Computed values

| Formula | Symmetry | Case | Theory | Remark | Result |
|---|---|---|---|---|---|
| Cr2InSbO6 | R3 | - | DFT-r2SCAN | - | largest local spin magnetic moment μ_spin 2.910 μB |
| rock-salt AgF | Fm-3m | - | DFT (LDA) | doubtful | average DOS within approximately ±0.2 eV of the Fermi level 0.238 states/eV per atom |
| Zr2LaKO6 | Fm-3m | - | LDA+U | - | cell volume per atom 13.6 Å^3/atom |
| Ta8Nb2B5 | C2/m | on the lattice of Ta8Nb2C5 | DFT-PBEsol | - | average DOS within approximately ±0.4 eV of the Fermi level 0.573 states/eV per atom |
| VNb2Ti2N5 | I4mm | +1% equibiaxial strain in (100) | DFT-PBEsol | - | unit-cell parameter c 21.56 Å; D_calc 6.816 g/cc; mean nearest-neighbour (NN) spacing 2.096 Å; min. Nb–1NN distance 2.083 Å; longest Nb–neighbour distance in the first coordination sphere 2.244 Å; out-of-plane strain normal to (100) -0.846 % |
| Ti2CN | P4/mmm | - | DFT-r2SCAN | - | average DOS within approximately ±0.2 eV of the Fermi level 0.303 states/eV per atom; mean carrier speed at the Fermi energy 6.289 10⁵ m/s |
| Bi5SbSeTe8 | - | isolated sheet, -1% in-plane biaxial strain | revPBE+D3(BJ) | - | electron affinity χ 4.31 eV |
| Zr2NbS6 | P-3m1 | 3 GPa | rev-vdW-DF2 | - | cell volume per atom 19.8 Å^3/atom |